{"formula": "amorphous-phase In2O3", "case": "In atom (neighbours O at 2.11, 2.13, 2.16 and 2.22 Å; H at 1.83 Å; nearest metal In at 3.19 Å; 1.83 Å from the defect) at interstitial H (charge -1; as H on metal; nearest metals In at 1.8 Å, In at 2.2 Å, In at 2.8 Å, In at 3.4 Å and In at 3.5 Å)", "xc": "DFT-r2SCAN", "remark": "such values missed their lab check, which had only other elements; a learned potential made the glass; usually not the lowest form at this charge", "¹¹⁵In C_Q [MHz]": -124, "asymmetry parameter η of the electric field gradient tensor": 0.52}
{"formula": "amorphous InGaZnO4", "case": "In atom (with a share of the trapped electrons; neighbours O at 2.15, 2.29, 2.32 and 2.40 Å; nearest metal Zn at 2.73 Å; 2.06 Å from the defect) at an O vacancy (charge 0; the missing O was bonded to 2 In, 1 Ga and 1 Zn; nearest metals In at 2.1 Å, Zn at 2.2 Å, In at 2.3 Å, Ga at 2.4 Å and Zn at 3.3 Å)", "xc": "LAK on r2SCAN geometries", "remark": "such values missed their lab check, which had only other elements; a learned potential made the glass", "¹¹⁵In C_Q [MHz]": -289, "asymmetry parameter η of the electric field gradient tensor": 0.29}
{"formula": "amorphous InGaZnO_x (In/Ga/Zn molar ratio 3/1/1)", "case": "In atom (bonded to 5 O at 2.09 to 2.30 Å), defect-free, melt-quenched sample 4", "xc": "LAK on r2SCAN geometries", "remark": "such values missed their lab check, which had only other elements; a learned potential made the glass", "¹¹⁵In C_Q [MHz]": -159}
{"formula": "amorphous In-Zn mixed oxide with a molar In-to-Zn ratio of 1:3", "case": "In atom (bonded to 5 O and 1 H; to 6 O without the defect; 1.84 Å from the defect) at an O vacancy holding two H (charge 0; as two H on metals; the missing O was bonded to 2 In and 2 Zn; nearest metals Zn at 1.9 Å, Zn at 2.3 Å, In at 2.4 Å, In at 2.6 Å and Zn at 2.7 Å)", "xc": "HSE06 on r2SCAN geometries", "remark": "such values missed their lab check, which had only other elements; a learned potential made the glass; includes a lasting rearrangement of the glass", "¹¹⁵In C_Q [MHz]": 132}
{"formula": "amorphous In-Ga-Zn oxide (In:Ga:Zn = 10:1:1)", "case": "In atom (bonded to 6 O; to 5 O without the defect; 3.04 Å from the defect) at an O vacancy (charge 0; the missing O was bonded to 3 In; nearest metals In at 1.8 Å, In at 1.8 Å, In at 3.0 Å, In at 3.2 Å and In at 3.5 Å)", "xc": "LAK on r2SCAN geometries", "remark": "such values missed their lab check, which had only other elements; a learned potential made the glass; the sign means little, as η is near 1", "¹¹⁵In C_Q [MHz]": -310}
{"formula": "amorphous InGaZnO_x (In/Ga/Zn molar ratio 2/1/1)", "case": "In atom (with a share of the trapped electrons; neighbours O at 2.16, 2.18, 2.19, 2.23 and 2.65 Å; nearest metal In at 2.83 Å; 5.0 Å from the defect) at interstitial H (charge -1; as a hydroxyl; nearest metals Zn at 2.3 Å, In at 2.6 Å, In at 2.7 Å, In at 3.0 Å and In at 3.0 Å)", "xc": "LAK on r2SCAN geometries", "remark": "such values missed their lab check, which had only other elements; a learned potential made the glass; it may ionize in a larger cell; metals trap two of the electrons, and in HSE06 such forms are almost never as stable as charge +1; the sign means little, as η is near 1", "¹¹⁵In C_Q [MHz]": 223, "asymmetry parameter η of the electric field gradient tensor": 0.94}
{"formula": "amorphous In-Zn mixed oxide with a molar In-to-Zn ratio of 5:1", "case": "In atom (bonded to 6 O at 2.09 to 2.27 Å), defect-free, melt-quenched sample 2", "xc": "r2SCAN with semicore states", "remark": "such values missed their lab check, which had only other elements; a learned potential made the glass", "¹¹⁵In C_Q [MHz]": -161}
{"formula": "amorphous InGaZnO_x (In/Ga/Zn molar ratio 5/1/6)", "case": "In atom (bonded to 5 O; to 4 O without the defect; 2.61 Å from the defect) at interstitial H (charge -1; as a hydroxyl; nearest metals Zn at 2.3 Å, Zn at 2.3 Å, Zn at 2.5 Å, In at 2.6 Å and Ga at 2.7 Å)", "xc": "LAK on r2SCAN geometries", "remark": "such values missed their lab check, which had only other elements; a learned potential made the glass; it may ionize in a larger cell; metals trap two of the electrons, and in HSE06 such forms are almost never as stable as charge +1; includes a lasting rearrangement of the glass; the sign means little, as η is near 1", "¹¹⁵In C_Q [MHz]": 163}
{"formula": "amorphous InGaZnO_x (In/Ga/Zn molar ratio 2/2/1)", "case": "In atom (bonded to 5 O; 3.66 Å from the defect) at interstitial H (charge -1; as H on metal; nearest metals In at 1.9 Å, In at 1.9 Å, Zn at 3.0 Å, Ga at 3.3 Å and In at 3.4 Å)", "xc": "DFT-r2SCAN", "remark": "such values missed their lab check, which had only other elements; a learned potential made the glass; usually not the lowest form at this charge", "¹¹⁵In C_Q [MHz]": -220, "asymmetry parameter η of the electric field gradient tensor": 0.42}
{"formula": "amorphous In-Ga-Zn oxide (In:Ga:Zn = 2:1:3)", "case": "In atom (bonded to 6 O at 2.08 to 2.32 Å), defect-free, quenched sample 2", "xc": "LAK on r2SCAN geometries", "remark": "such values missed their lab check, which had only other elements; a learned potential made the glass", "¹¹⁵In C_Q [MHz]": 192}
{"formula": "amorphous InGaZnO_x (In/Ga/Zn molar ratio 4/1/1)", "case": "In atom (bonded to 6 O at 2.11 to 2.34 Å), defect-free, melt-quenched sample 3", "xc": "DFT-r2SCAN", "remark": "such values missed their lab check, which had only other elements; a learned potential made the glass", "¹¹⁵In C_Q [MHz]": -206, "asymmetry parameter η of the electric field gradient tensor": 0.41}
{"formula": "amorphous InGaZnO_x (In/Ga/Zn molar ratio 3/1/2)", "case": "In atom (bonded to 6 O at 2.13 to 2.49 Å), defect-free, melt-quenched sample 3", "xc": "LAK on r2SCAN geometries", "remark": "such values missed their lab check, which had only other elements; a learned potential made the glass", "¹¹⁵In C_Q [MHz]": 200}
{"formula": "amorphous In-Ga-Zn oxide (In:Ga:Zn = 2:3:1)", "case": "In atom (bonded to 5 O; to 6 O without the defect; 2.67 Å from the defect) at an O vacancy (charge +2; the missing O was bonded to 1 In, 2 Ga and 1 Zn; nearest metals Ga at 1.9 Å, Ga at 2.2 Å, Zn at 2.3 Å, In at 2.7 Å and Ga at 3.0 Å)", "xc": "DFT-r2SCAN", "remark": "such values missed their lab check, which had only other elements; a learned potential made the glass", "¹¹⁵In C_Q [MHz]": -143, "asymmetry parameter η of the electric field gradient tensor": 0.82}
{"formula": "amorphous InGaZnO_x (In/Ga/Zn molar ratio 1/2/1)", "case": "In atom (bonded to 6 O; 3.68 Å from the defect) at interstitial H (charge -1; as H on metal; nearest metals Zn at 1.7 Å, Ga at 1.9 Å, Ga at 2.5 Å, Ga at 2.8 Å and Zn at 3.1 Å)", "xc": "LAK on r2SCAN geometries", "remark": "such values missed their lab check, which had only other elements; a learned potential made the glass; usually not the lowest form at this charge; includes a lasting rearrangement of the glass", "¹¹⁵In C_Q [MHz]": 177}
{"formula": "amorphous InGaZnO_x (In/Ga/Zn molar ratio 2/1/2)", "case": "In atom (bonded to 6 O; 3.09 Å from the defect) at interstitial H (charge -1; as H on metal; nearest metals Zn at 1.7 Å, In at 1.8 Å, In at 2.4 Å, In at 3.1 Å and Zn at 3.6 Å)", "xc": "HSE06 on r2SCAN geometries", "remark": "such values missed their lab check, which had only other elements; a learned potential made the glass; usually not the lowest form at this charge; the sign means little, as η is near 1", "¹¹⁵In C_Q [MHz]": 102}
{"formula": "amorphous In-Ga mixed oxide with a molar In-to-Ga ratio of 3:1", "case": "In atom (bonded to 5 O; 3.77 Å from the defect) at an O vacancy holding two H (charge +2; as one H on metal and a hydroxyl; the missing O was bonded to 2 In and 2 Ga; nearest metals Ga at 2.0 Å, In at 2.2 Å, Ga at 2.2 Å, In at 2.7 Å and Ga at 3.4 Å)", "xc": "DFT-r2SCAN", "remark": "such values missed their lab check, which had only other elements; a learned potential made the glass; the sign means little, as η is near 1", "¹¹⁵In C_Q [MHz]": 215, "asymmetry parameter η of the electric field gradient tensor": 0.94}
{"formula": "amorphous In-Zn mixed oxide with a molar In-to-Zn ratio of 2:1", "case": "In atom (bonded to 6 O; 2.26 Å from the defect) at an O vacancy (charge +2; the missing O was bonded to 3 In and 1 Zn; nearest metals Zn at 1.9 Å, In at 2.3 Å, In at 2.6 Å, In at 2.7 Å and In at 3.2 Å)", "xc": "DFT-r2SCAN", "remark": "such values missed their lab check, which had only other elements; a learned potential made the glass", "¹¹⁵In C_Q [MHz]": 252, "asymmetry parameter η of the electric field gradient tensor": 0.58}
{"formula": "amorphous InGaZnO_x (In/Ga/Zn molar ratio 5/1/3)", "case": "In atom (bonded to 5 O; 3.59 Å from the defect) at an O vacancy holding two H (charge +2; as one H on metal and a hydroxyl; the missing O was bonded to 3 In and 1 Zn; nearest metals In at 2.0 Å, In at 2.5 Å, In at 2.6 Å, Zn at 2.6 Å and In at 3.6 Å)", "xc": "HSE06 on r2SCAN geometries", "remark": "such values missed their lab check, which had only other elements; a learned potential made the glass; the sign means little, as η is near 1", "¹¹⁵In C_Q [MHz]": 196}
{"formula": "amorphous InGaZnO_x (In/Ga/Zn molar ratio 4/2/3)", "case": "In atom (bonded to 5 O at 2.06 to 2.61 Å), defect-free, melt-quenched sample 2", "xc": "LAK on r2SCAN geometries", "remark": "such values missed their lab check, which had only other elements; a learned potential made the glass; the sign means little, as η is near 1", "¹¹⁵In C_Q [MHz]": -137}